DFT results

With SevenNet-0+D3(BJ) (machine-learned potential), we obtain for silver selenogallate (space group No. 115) a polycrystalline shear modulus in the Voigt-Reuss-Hill approximation of 10.10 GPa, an E$_{VRH}$ of 28.48 GPa, a C$_{11}$ of 74.71 GPa, a C$_{12}$ of 30.69 GPa, a C$_{13}$ of 48.54 GPa and a C$_{33}$ of 77.12 GPa.